Computed values

According to r2SCAN+rVV10, BaThI6 [P-31c, no. 163] has a magnetic moment per atom of 0.00 Bohr magnetons per atom.
According to r²SCAN, TlBiW2O8 [C2/c, no. 15] has a magnetic moment per atom of 0.00 Bohr magnetons per atom.